DFT results

Crystal & System & Theory & Ru 3d5/2 core-level binding energy relative to E$_F$ (calibrated against one experimental peak) [eV] & XPS chemical shift of Ru 3d5/2 from the substrate component [eV] & Initial-state contribution to the substrate-referenced ruthenium 3d5/2 binding-energy shift [eV] & Final-state (screening) contribution to the Ru 3d5/2 binding energy shift from the substrate line [eV] \\
\hline
bare Ru(0001) & surface Ru atom (bonded to 9 Ru, and to 2 C of the adsorbate; 0.1 Å above the adsorbate-free surface's top heavy atom; one of 2 alike) beside intact adsorbed C2H2, coverage 0.99 per nm² & r2SCAN ΔSCF on r2SCAN+rVV10 geometries & 279.85 & -0.14 & -0.11 & -0.03 \\